DFT results

HSE06@PBE gives Cd$_{3}$ZnSe$_{4}$ (space group #215) a computed largest spacing between adjacent energy levels near the Fermi level of 1.561 eV and a computed HOMO-LUMO gap of 1.561 eV.
r2SCAN meta-GGA predicts that Mg7CdZn2S6Se4 (space group P1) has a theoretical density of 3.255 g/cm³, a ⟨d$_{NN}$⟩ of 2.439 Å, a cell parameter a of 6.974 Å, a b-axis lattice constant of 6.975 Å, a length of lattice vector c of 10.80 Å and a mean interatomic distance between cadmium and its 4 nearest neighbouring atoms of 2.611 Å.
DFT (PBEsol) gives the (110) facet of SnGeSSe (space group #26) (film thickness 8.8 Å) a ⟨d$_{NN}$⟩ of 2.486 Å, a slab thickness d between the centres of the outermost atoms of 7.209 Å and a separation of the closest pair of atoms of 2.297 Å.
DFT (PBEsol) gives filled skutterudite LaFe$_{4}$Sb$_{12}$ a max. atomic spin moment m$_{s}$ of 0.243 μ_B.
r2SCAN+D3(BJ) predicts that a 2D slab of H$_{2}$ZnO$_{2}$ (space group #164) (2 layers thick) has an ionisation energy of 4.0 eV.
DFT (PBE) gives the (100) facet of In$_{4}$S$_{5}$Se (space group #5) (film thickness 19.5 Å) an ionisation energy of 6.0 eV.
SevenNet-0 (machine-learned potential) predicts that a neutral Pt-on-Ge antisite in Ti2Pt2GeSi (space group P-4m2) (under -0.75% of biaxial strain in the (001) plane, 48-atom cell, from the pure elements) has a formation energy E$_{f}$ of 0.4 eV.
DFT (PBEsol) predicts that PtNiCo2B2 (space group Fmm2, #42) has an average volume per atom of 9 A^3/atom.
PBE+D3 predicts that CsRb$_{3}$Cl$_{2}$Br$_{2}$ (space group #139) has a B$_{0}$ of 12 GPa.
DFT (PBE) gives the (110) facet of zinc blende GaSb (space group #216) (film thickness 8.6 Å) an ionisation energy of 4.4 eV. When it is measured, the ionisation energy is 4.76 eV (single crystal, (110) face, photoelectric threshold).
DFT (PBEsol) predicts that Sb substituting for Ge (site 2 of 3) in Ge3Si3N8 (space group Pm) (1 in 6) has a cell parameter a of 8.015 Å, a b-axis lattice constant of 3.028 Å, a length of lattice vector c of 7.798 Å, an avg. dopant–NN distance (4 neighbors) of 2.049 Å and a relative variation of the volume per atom of 2.625 %.
B3LYP gives a $\mathrm{Sn_{Nb}}$ center in wolframite InNbO$_{4}$ (1 in every 4 substituted) a computed HOMO-LUMO gap of 0.000 eV, a net magnetic moment of the simulation cell (spin only) of 1 μ_B and a max. atomic spin moment m$_{s}$ of 0.295 μ_B.
DFT (PBEsol) gives a $\mathrm{P_{N}}$ center (next to 3 Hf and 3 Ti) in Hf$_{2}$Ti$_{2}$CN$_{3}$ (space group #166) (dopant: P, 16.7%) a cell parameter a of 3.141 Å, a length of lattice vector c of 31.44 Å, an avg. dopant–NN distance (6 neighbors) of 2.536 Å and a relative variation of the volume per atom of 6.223 %.
DFT (PBEsol) predicts that the (001) surface of NiB (space group Cmcm) (4.5 Å film) has a ⟨d$_{NN}$⟩ of 1.923 Å, a slab thickness d between the centres of the outermost atoms of 2.876 Å and a separation of the closest pair of atoms of 1.794 Å.
HSE06@PBE predicts that the (11$\bar{2}$0) facet of ZnSiN$_{2}$ (space group #160) (film thickness 9.3 Å) has a computed E$_{g}$ of 2.5 eV.
HSE06 hybrid DFT gives In3GaSe3S (space group P3m1) a computed largest spacing between adjacent energy levels near the Fermi level of 1.145 eV and a computed HOMO-LUMO gap of 1.145 eV.